First-principles data

TiC [P6_3/mmc], at 8 GPa; WC; electronic density of states near the Fermi level (within about 0.2 eV) 0.253 states/eV per atom; mean Fermi speed 4.386 10⁵ m/s
SbInPAs [R3m], at 2 GPa; rev-vdW-DF2; atomic volume 28.7 Å3/atom